Calculated properties

HISS + one-dimensional multiphonon theory with HSE06 coupling run on monoclinic HfO₂, N in an interstitial position, net spin 1 μB at charge 0 and 0 μB at charge -1 (remark: such values missed their lab check badly, and real capture can be far faster) finished: electron capture cross-section σn at 300 K via direct multiphonon emission, defect charge q = 0 before capture = 1.1e-19 cm²